- CaZn3Ga2 in No. 71: DFT-r2SCAN EFG V_zz (Ca) 1.21 ×10²¹ V/m², quadrupole asymmetry parameter for calcium 0.74, magnitude of C_Q(Ca) 1.20 MHz, highest-frequency Ca NQR line 0.242 MHz